When Y7ScIn4N12 in I4/mmm is calculated with r2SCAN+rVV10, the mean electron effective mass is 0.13 electron masses.
When the (100) surface of Pb5Se3Te2 in C2/m (19.1 Å film) is calculated with PET-OMAD-S (machine-learned potential), the surface energy is 0.40 J/m².